Calculated properties

## Al1 In1 Se4 Tl2 in I-42m
PET-OMAD-S (machine-learned potential) results
remark: doubtful: the cell and its end members may not have kept one structure
ΔH_mix relative to TlInSe2 (I4/mcm) and TlAlSe2 (I4/mcm): 3.223 meV atom⁻¹